Calculated properties

Ba<sub>4</sub>SrAu<sub>2</sub>S<sub>7</sub>O [Cm, #8] / HSE06 (remark: without LO-TO splitting) / highest-frequency Γ mode without LO–TO splitting: 496 cm⁻¹
Pb2Mn2S3Te [Pm] / HSE06 (remark: not the ground state; without LO-TO splitting) / highest-frequency Γ mode without LO–TO splitting: 316 cm⁻¹
HfGaAl2 [P4/mmm] / LDA (remark: without LO-TO splitting) / highest-frequency Γ mode without LO–TO splitting: 319 cm⁻¹
AgInGa<sub>4</sub>S<sub>4</sub>Se<sub>4</sub> [P-42m, #111], [110]–[001] shear strain: +0.75% / r²SCAN (remark: without LO-TO splitting) / highest-frequency Γ mode without LO–TO splitting: 349 cm⁻¹